Simulation summary

Task: estimate the PET-OMat-S+D3(BJ) (machine-learned potential) result for a sheet of YClBr2 (C2/m) (2 layers).
Answer: energy of cleavage 0.16 J/m2

Task: estimate the r²SCAN result for the Ni_{Cu} defect in Mg2IrCuO6 (R3) (1 out of 4) (remark: doubtful: the cells may be in different spin or electronic states, so their differences needn't come from the stated change).
Answer: electronic DOS in a window of about ±0.4 eV centered on the Fermi energy 0.348 states/eV per atom

Q: What does r²SCAN+SOC give for the Ga_{Mo} defect in TaMoSi2C4 (P3m1) (1 out of 4)?
A: The electronic DOS in a window of about ±0.4 eV centered on the Fermi energy is 0.339 states/eV per atom.

Q: What does PET-OMAD-S (machine-learned potential) give for Ca3Pd2Ga3Ge (P-62m) (remark: without LO-TO splitting)?
A: The highest phonon wavenumber at q = 0 (without LO–TO splitting) is 221 1/cm.

Task: estimate the PBEsol result for the Sn_{As} defect in scheelite-type LaAsO4 (1 out of 4).
Answer: calculated max. energy gap near E_F 3.700 eV and calculated energy separation between the highest filled and lowest empty states 0.000 eV

Q: What does r²SCAN+SOC give for Ti4Ni2P3 (Amm2)?
A: The electronic DOS in a window of about ±0.4 eV centered on the Fermi energy is 0.539 states/eV per atom.

Q: What does LDA give for the B_{Si} defect (site 3 of 4) in ordered Si0.5Ge0.5 (R3) (1 out of 24) (remark: doubtful: it includes the strain energy of another functional's geometry)?
A: The substitutional energy is 0.64 eV.

Q: What does PBEsol give for In2GaAlSb4 (Amm2)?
A: The calculated energy separation between the highest filled and lowest empty states is 0.000 eV.

Task: estimate the HISS result for the Sn_{Si}^{0} defect (site 2 of 2) in SnSi2Ge3 (P21) (24 atoms/cell).
Answer: electronic DOS in a window of about ±0.4 eV centered on the Fermi energy 0.020 states/eV per atom

Task: estimate the LDA result for a (0 1 0)-oriented Al6PAs5 surface (Cm) (film thickness 18.0 Å).
Answer: ionization energy 5.57 eV

Q: What does vdW-DF2 give for a (1 1 0)-oriented MoPt5Cu4 surface (P4/mmm) (film thickness 5.8 Å) (remark: doubtful: it includes the strain energy of another functional's geometry)?
A: The surface energy per unit area is 1.32 J/m2.

Q: What does HSE06 give for the Co_{Pt} defect in moncheite (PtTe2) (1 out of 9)?
A: The substitutional energy is 0.61 eV.

Task: estimate the SevenNet-l3i5 (machine-learned potential) result for Ca4IrPt (C2/c).
Answer: V/N 27.3 A^3/atom

Q: What does PBEsol give for a (010) thin film of CdGeN2 (thickness: approx. 14 Å, indexing: ordered cell, substitution: Zn for outermost Cd)?
A: The ⟨d_NN⟩ is 1.915 angstrom, the thickness t measured between outermost atomic centres is 12.39 angstrom and the shortest interatomic distance between a substituted site and the remainder of the film is 1.909 angstrom.

Task: estimate the LDA result for the N_{S} defect (next to 2 Ag and 2 Ga) in AgGa2S3I (Cm) (1 out of 15).
Answer: total spin magnetic moment of the cell 0.964 μB and maximum local spin moment 0.356 μB

Task: estimate the MS0 result for Ag4Hg2SiGeS8 (Pm) (remark: doubtful: it includes the strain energy of another functional's geometry).
Answer: E_mix (ref. Ag2HgSiS4 and Ag2HgGeS4, both Pmn21) 0.505 meV per atom